According to optB88-vdW//rev-vdW-DF2, *CH3N → *CH2N + *H on CoSi2(111) (Si-terminated) (remark: the same calculation in rev-vdW-DF2 missed its lab check) has an intrinsic activation energy of the surface step, from the adsorbed reactant of 0.71 eV.